formula, symmetry, case, method, remark, result
H-terminated Si(110) (one H per surface Si atom), -, "etch step (*Si)(*SiH)2SiH + H2O2(g) → (*SiH)2SiH(OH) + *Si(OH) (H2O2 breaking the Si-Si back bond), A_cell = 1.25 nm²", r2SCAN+rVV10, not checked against measurements, reaction energy ΔE_r (product relative to isolated reactants) -4.44 eV
polar orthorhombic HfO2 doped with 3.12% Sr (cation-site basis) with both compensating (1.56%) and uncompensated (3.12%) vacancies on the O sites, -, "at zero stress, one Hf31SrO61 SQS realization, spatially uniform switching, roles of polar and spacer layers exchanged", DFT-LDA, the same calculation in r2SCAN+rVV10 missed its lab check; real films switch at far lower fields, "intrinsic E_c from the steepest slope of the path (forward) 14.7 MV/cm; theoretical intrinsic coercivity from the steepest slope of the polarization-reversal path, backward 10.1 MV/cm"
ordered AlSb0.125As0.875, "F-43m, No. 216", "substitutional tin impurity at the arsenic site, ordered alloy, site 24g, 4 × Al at ⟨d⟩ = 2.47 Å, μ_i = μ_i(elemental) for every species", r2SCAN with HSE06 band edges, not checked against measurements, formation energy for E_F in the middle of the band gap 2.54 eV; stable charge state q at midgap E_F 0.00 e
pristine RuO2(110), -, "ordered monolayer of the amine C18H39N (R-NH2 → RNH2*, R = octadecyl), surface density 2.55 molecules per nm², 1 in each cell", BEEF-vdW on rev-vdW-DF2 geometries, not checked against measurements; r2SCAN+rVV10's magnetism here may be an artefact, bare-substrate work function 5.78 eV
reaction RhCp(CO)2(g) + 25/4 O2(g) → Rh(s) + 5 CO2(g) + 2 CO(g) + 5/2 H2O(g), -, -, ωB97M-V with measured sublimation enthalpies, this method missed its lab check, "change in enthalpy on reaction, ΔH, at 298 K -27.14 eV"
H diffusion into the Co/Si-terminated CoSi(100) surface, -, "adsorbed hydrogen at 10.3 atoms per nm² (8 per cell), only the most loosely bound atom below the surface, moving from its most favorable site at most 2.15 Å deep to the most favorable one between 2.15 and 4.3 Å deep", BEEF-vdW on rescaled rev-vdW-DF2 geometries, "not checked against measurements; metastable, as a structure with two adatoms bonded lies lower; a lower minimum on the outer side makes the barrier from there higher; not the effective barrier, as the route passes a lower minimum that would trap the atom", "energy of the saddle point relative to the starting site, without zero-point energy 0.54 eV"
"a stack of MoS2, WS2 and MoS2 (bottom to top) in AbA BcB CaC stacking", -, "sites lettered from the bottom, anions in capitals, strained to a common lattice", rev-vdW-DF2, not checked against measurements; this method probably binds layers somewhat too strongly, areal binding energy per interlayer interface 22.46 meV/Å^2
SiO2 on Si0.75Ge0.25(110) pseudomorphic to Si, -, O atom (bonded to 2 Si at 1.63 to 1.64 Å with an angle of 125°; 2.5 Å from the defect's centre; 1.1 Å into the amorphous SiO2 from the interface) at interstitial H (charge +1; 1.4 Å into the Si0.75Ge0.25 from the interface) in a stack, r2SCAN ΔSCF on HSE06 geometries, atoms' shifts narrowly missed their lab check; one small model of the interface, "O 1s core-electron binding energy shift (ΔCEBE), zeroed at the interior average of the amorphous SiO2 film without the defect -0.38 eV"
Zr atom dissolved interstitially in amorphous HfO2, -, "q = +4, E_F = E_g/2 above the VBM, average of the lowest-energy sites of all cells", r2SCAN meta-GGA, not checked against measurements; a learned potential made the glass, dissolution energy relative to bulk Zr -3.87 eV; solution energy (atomic Zr reference) -9.54 eV
AlOs, "Pm-3m, No. 221", "free-standing 1.12 nm thick (111) film, conduction along [1-21] at 300 K, 13 layers of atoms, each face ending in aluminum", r2SCAN meta-GGA, not checked against measurements, ballistic conductance per unit width at E − E_F = -0.2 eV 11.8 G₀/nm; ballistic conductance per unit width at E − E_F = -0.1 eV 12.3 G₀/nm; ballistic conductance per unit width at E − E_F = +0.1 eV 10.0 G₀/nm; ballistic conductance per unit width at E − E_F = +0.2 eV 9.90 G₀/nm
gaseous MnEt(CO)4⁻, -, "doublet, rearranged, anion of: tetracarbonyl(ethyl)manganese", ωB97X-D3(BJ), -, q_Hirshfeld(Mn) -0.09 e; unpaired spin population on manganese from Hirshfeld analysis 0.64
"lone zirconium atom on a free-standing one-layer 1T-SnS2 membrane with two S vacancies, one in each face and as near each other as possible", -, saddle-point geometry for through-sheet diffusion, r2SCAN+rVV10, -, distance from the sheet's mid-plane 1.16 Å; Zr Bader charge 1.61 e; m_Hirshfeld(Zr) 0.00 Bohr magnetons; total spin moment of the cell 0.0 Bohr magnetons; shortest Zr-S distance 2.34 Å; shortest Zr-Sn distance 2.94 Å
Ti, "P6_3/mmc, No. 194", "free-standing 0.23 nm thick (0001) film, conduction along [1-100] at 300 K, thickness of 1 atomic plane", PBEsol on rescaled r2SCAN geometries, not checked against measurements, ballistic conductance per unit width G/W 5.56 G₀/nm; specific ballistic conductance G_b/A 1.88 ×10¹⁵ S/m²; bulk-normalized ballistic conductance per area 2.98; conductivity normalised by its bulk value at the same constant τ 4.07; majority-spin fraction of the ballistic conductance 76 %
"hydroxylated monoclinic ZrO2(-111), with 4.5 bridging OH per nm²", -, "surface Zr atom (bonded to 6 O, and to C of the adsorbate; 1.2 Å below the adsorbate-free surface's top heavy atom) beside intact adsorbed MgCp2, coverage 0.75 per nm²", r2SCAN ΔSCF on r2SCAN+rVV10 geometries, "its lab check passed, but had no case like this; partly dissociated, with a bond stretched by over 18%; a bond of the surface opens; less sure, as electrons probably drifted into a level that the hole pulls down; less sure for a transition metal in a compound", XPS chemical shift of Zr 3d5/2 from the substrate component 0.10 eV; relaxation contribution to the Zr 3d5/2 chemical shift with respect to the substrate peak -0.16 eV
O diffusion along the coincidence interface of Ir(111) with TiN(001), -, "periodic interface cell with 16:11 surface cells, 4.3° between the lattices, TiN strain 3.6% × 0.3%", RPBE, the same calculation in r2SCAN missed its lab check; an idealized interface, energy of substitutional O relative to the lowest-energy O configuration there 0.00 eV; ΔE(O_i) relative to the most stable O state there 0.20 eV
an extra S atom in amorphous TiSi, -, "in one cell, at the highest saddle of the easiest endless path, with nearby atoms Ti 2.26, Si 2.29, Ti 2.33, Ti 2.39, Ti 2.51, Ti 2.83 Å away, without zero-point energy", RPBE on rescaled r2SCAN geometries, not checked against measurements; for H in metallic glasses such barriers are mostly above the measured ones; a learned potential made the glass, activation energy for permeation per atom relative to triplet S2 gas 0.66 eV
amorphous In-Zn-O with In:Zn = 1:1, -, "O atom (bonded to 4 In; 3.13 Å from the defect) at an O vacancy (charge 0; the missing O was bonded to 3 In; nearest metals In at 2.0 Å, In at 2.3 Å, In at 2.6 Å, Zn at 3.2 Å and Zn at 3.3 Å)", LAK on r2SCAN geometries, such values missed their lab check; a learned potential made the glass; it may ionize in a larger cell, ¹⁷O quadrupolar coupling constant C_Q -2.61 MHz
bond scission HCHO(a) → CH2(a) + O(a) on Mo(110) with an ethylbenzene adlayer of 1.7 molecules/nm², -, "1.75 nm² cell, PhEt: ethylbenzene", rev-vdW-DF2, the search may have missed a lower arrangement of the layer, "transition-state C–O bond length for the bond being broken 1.89 Å; imaginary frequency of the transition state (magnitude, rigid slab) 498 1/cm; Bader charge on the adsorbate in the transition state (net) -1.31 e; ΔE_ZPE‡ for the forward reaction -0.07 eV"
oxidation of the Ge-Ge bond in the Ge(GeH3)3-GeH3 cluster (a model for germanium) by H2O2 in the presence of HF in aqueous medium, -, "one-step oxidation mechanism, with 3 additional explicit waters, etchant as a preformed complex at 1 M", ωB97M-V/SMD//B3LYP-D4, "this method missed its lab check; B3LYP-D4 and ωB97M-V disagree, so the saddle may be misplaced; probably too high, as this functional overestimates saddles with a long O-O bond; ωB97M-V's barriers for Ge and SiGe are far above those from measured etch rates", "gas-phase electronic energy component of the Gibbs free energy of activation at 25 °C 109.4 kJ/mol; solvation contribution to the Gibbs free energy of activation (implicit solvent, 25 °C) 7.0 kJ/mol; zero-point vibrational energy (ZPVE) contribution to the Gibbs energy of activation at 25 °C -6.0 kJ/mol; thermal enthalpy contribution to the Gibbs free energy of activation at 25 °C 1.6 kJ/mol; entropic contribution (−TΔS‡) to the Gibbs free energy of activation at 25 °C 53.3 kJ/mol"
bare CoSi2(111) slab whose topmost trilayer is Si–Co–Si, -, "C atom (in CH3; bonded to 3 H, and to Si and Co of the surface) of reacted InMe3 (split into CH3In (on Co and Si), CH3 (on Co and Si) and CH3 (on Si)), coverage = 0.91/nm2", PBEsol ΔSCF on r2SCAN+rVV10 geometries, not checked against measurements; other products may be lower, work-function-corrected C 1s BE shift (adsorbate-free surface Φ added) relative to C coordinated to 3 H and one In in trimethylindium (TMI) vapor -0.29 eV
"SiH3SiH2 adsorbate on RuSi(110) in the CsCl structure, terminated by both Ru and Si, carrying 14.4 preadsorbed F per nm²", -, slab cell with a surface area of 0.97 nm², rev-vdW-DF2, this method missed its lab check on clean surfaces; the surface itself rearranges; the layer rearranges into a lower form than its reference; an adsorbed state may be short-lived; a bond is so stretched that an adsorbate may be little more than its pieces; the search may have missed a lower arrangement of the layer; may include a further rebuilding of the surface; the layer is metastable; the clean surface was searched harder than the layer, ΔE_ads relative to the clean surface (positive = weaker adsorption) 2.52 eV
cubic Sc2O3, -, "tantalum at an interstitial site, atoms exchanged with reservoirs of the pure elements", HSE06 hybrid DFT, a lower state may be missing; an unsure finite-size correction; a hybrid suits this metal reservoir poorly; not checked against measurements, "formation energy (charge +5, Fermi level at VBM) -11.45 eV"
the reactant complex of the gas-phase protolysis Pt(CH3)2(cod) + H2O2 → Pt(CH3)(OOH)(cod) + CH4, -, "singlet; cod: 1,5-cyclooctadiene", PBE0-D3(BJ)//ωB97X-D3(BJ), not checked against measurements, 298 K enthalpy referenced to the isolated reactants -30.3 kJ/mol
the reaction Si3H8* → SiH3SiH2* + SiH3* on Si-terminated NbSi2(10-12) precovered with 3.9 N(CH3)2 per nm², -, 1.53 nm² cell, harmonic transition-state theory on optB88-vdW//rev-vdW-DF2, "the same calculation in rev-vdW-DF2 missed its lab check on clean surfaces' barriers; the surface itself rearranges; the layer rearranges into a higher form than its reference, and a lower one may exist; an adsorbed state may be short-lived; only an estimate, as no saddle converged", log10 of the backward rate constant in site⁻¹ s⁻¹ at 300 °C and unit coverages -3.4